Simulation summary

Q: What does PBEsol give for TaMo3N4 (space group P-3m1)?
A: The intrinsic resistivity at 300 K is 16 μΩ-cm.

Task: estimate the r2SCAN result for Ga₄N₃As (space group P3m1).
Answer: intrinsic resistivity at 300 K 28 μΩ-cm

Task: estimate the PBEsol result for TiCu₂Ga (space group P6₃/mmc).
Answer: intrinsic resistivity at 300 K 35 μΩ-cm

Task: estimate the r2SCAN result for Nb₆TaZn (space group I4/mmm) (remark: doubtful).
Answer: intrinsic resistivity at 300 K 77 μΩ-cm